C10H6CaN4O4 (I41/amd)
functional: r2SCAN+rVV10 shifted to the HSE06 gap
direct-transition absorption onset at α = 1 × 10⁴ cm⁻¹: 4.83 eV
calculated onset–gap separation (E_onset − E_gap): 0.21 eV
direct-transition absorption onset at α = 10 × 10⁴ cm⁻¹: 5.38 eV
direct-transition absorption coefficient α(589 nm): 0.00 per μm
limiting efficiency of a 0.5-micrometre-thick solar cell based on the direct absorption spectrum: 0.0 %

Cs2AgAuH6 (I4/mmm)
functional: r2SCAN shifted to the HSE06 gap
direct-transition absorption onset at α = 1 × 10⁴ cm⁻¹: 3.47 eV
calculated onset–gap separation (E_onset − E_gap): 0.21 eV
direct-transition absorption onset at α = 10 × 10⁴ cm⁻¹: 3.52 eV
direct-transition absorption coefficient α(589 nm): 0.00 per μm
limiting efficiency of a 0.5-micrometre-thick solar cell based on the direct absorption spectrum: 1.3 %

As2CsH2O8Sc (P21/c)
functional: r2SCAN shifted to the HSE06 gap
direct-transition absorption onset at α = 1 × 10⁴ cm⁻¹: 6.45 eV
calculated onset–gap separation (E_onset − E_gap): 0.44 eV
direct-transition absorption onset at α = 10 × 10⁴ cm⁻¹: 6.93 eV
direct-transition absorption coefficient α(589 nm): 0.00 per μm
limiting efficiency of a 0.5-micrometre-thick solar cell based on the direct absorption spectrum: 0.0 %

BaB2S4 (Cc)
functional: r2SCAN shifted to the HSE06 gap
direct-transition absorption onset at α = 1 × 10⁴ cm⁻¹: 3.83 eV
calculated onset–gap separation (E_onset − E_gap): 0.14 eV
direct-transition absorption onset at α = 10 × 10⁴ cm⁻¹: 4.27 eV
direct-transition absorption coefficient α(589 nm): 0.00 per μm
limiting efficiency of a 0.5-micrometre-thick solar cell based on the direct absorption spectrum: 0.2 %

O4SZn (Pmn21)
functional: r2SCAN shifted to the HSE06 gap
direct-transition absorption onset at α = 1 × 10⁴ cm⁻¹: 7.46 eV
calculated onset–gap separation (E_onset − E_gap): 1.23 eV
direct-transition absorption onset at α = 10 × 10⁴ cm⁻¹: 8.01 eV
direct-transition absorption coefficient α(589 nm): 0.00 per μm
limiting efficiency of a 0.5-micrometre-thick solar cell based on the direct absorption spectrum: 0.0 %

F8NpPbTl2 (I-4m2)
functional: r2SCAN shifted to the HSE06 gap
direct-transition absorption onset at α = 1 × 10⁴ cm⁻¹: 3.56 eV
calculated onset–gap separation (E_onset − E_gap): 0.11 eV
direct-transition absorption onset at α = 10 × 10⁴ cm⁻¹: 6.55 eV
direct-transition absorption coefficient α(589 nm): 0.00 per μm
limiting efficiency of a 0.5-micrometre-thick solar cell based on the direct absorption spectrum: 0.6 %

C10H12N4O3 (P21)
functional: r2SCAN+rVV10 shifted to the HSE06 gap
direct-transition absorption onset at α = 1 × 10⁴ cm⁻¹: 4.16 eV
calculated onset–gap separation (E_onset − E_gap): 0.01 eV
direct-transition absorption onset at α = 10 × 10⁴ cm⁻¹: 4.24 eV
direct-transition absorption coefficient α(589 nm): 0.00 per μm
limiting efficiency of a 0.5-micrometre-thick solar cell based on the direct absorption spectrum: 0.0 %

H4SeSi (Amm2)
functional: r2SCAN+rVV10 shifted to the HSE06 gap
direct-transition absorption onset at α = 1 × 10⁴ cm⁻¹: 4.93 eV
calculated onset–gap separation (E_onset − E_gap): 0.83 eV
direct-transition absorption onset at α = 10 × 10⁴ cm⁻¹: 5.72 eV
direct-transition absorption coefficient α(589 nm): 0.00 per μm
limiting efficiency of a 0.5-micrometre-thick solar cell based on the direct absorption spectrum: 0.0 %

Ca2InVO6 (P21/c)
functional: r2SCAN shifted to the HSE06 gap
direct-transition absorption onset at α = 1 × 10⁴ cm⁻¹: 3.41 eV
calculated onset–gap separation (E_onset − E_gap): 0.10 eV
direct-transition absorption onset at α = 10 × 10⁴ cm⁻¹: 3.53 eV
direct-transition absorption coefficient α(589 nm): 0.00 per μm
limiting efficiency of a 0.5-micrometre-thick solar cell based on the direct absorption spectrum: 1.6 %

C16H26Cl2CoN2O2 (P-1)
functional: r2SCAN+rVV10 shifted to the HSE06 gap
direct-transition absorption onset at α = 1 × 10⁴ cm⁻¹: 6.09 eV
calculated onset–gap separation (E_onset − E_gap): 2.20 eV
direct-transition absorption onset at α = 10 × 10⁴ cm⁻¹: 6.40 eV
direct-transition absorption coefficient α(589 nm): 0.00 per μm
limiting efficiency of a 0.5-micrometre-thick solar cell based on the direct absorption spectrum: 0.0 %

alpha-FeO4S (Cmcm)
functional: r2SCAN+U shifted to the HSE06 gap
direct-transition absorption onset at α = 1 × 10⁴ cm⁻¹: 4.36 eV
calculated onset–gap separation (E_onset − E_gap): 0.15 eV
direct-transition absorption onset at α = 10 × 10⁴ cm⁻¹: 6.09 eV
direct-transition absorption coefficient α(589 nm): 0.00 per μm
limiting efficiency of a 0.5-micrometre-thick solar cell based on the direct absorption spectrum: 0.0 %

KCe(SO4)2·H2O (P21/c)
functional: r2SCAN+U shifted to the HSE06 gap
direct-transition absorption onset at α = 1 × 10⁴ cm⁻¹: 7.12 eV
calculated onset–gap separation (E_onset − E_gap): 2.33 eV
direct-transition absorption onset at α = 10 × 10⁴ cm⁻¹: 8.11 eV
direct-transition absorption coefficient α(589 nm): 0.00 per μm
limiting efficiency of a 0.5-micrometre-thick solar cell based on the direct absorption spectrum: 0.0 %